HSE06 run on cubic Y2O3 (space group Ia-3), Ca on Y's site next to N on O's site, charge -1, spin 1/2, on the Y site with 6 O at a mean 2.28 Å, about C1 symmetry, nucleus: Ca with 5 O at 2.29 to 2.41 Å and 1 N at 2.51 Å, part of the defect, 2.51 Å from the atom with the most spin (remark: the isotropic part lacks core polarization) finished: isotropic ⁴³Ca hyperfine coupling a = -11.7 MHz, axial ⁴³Ca hyperfine coupling b (A∥ = a + 2b) = -3.26 MHz